1. CuBe2CoO4 in P-3m1, temperature: 300: r2SCAN+U lattice thermal conductivity along c at 300 K by the Boltzmann equation in r2SCAN+U 60.48 W/(m K)
2. monoclinic WO3 in P21/c, (100) surface: r2SCAN surface energy 1.08 J/m²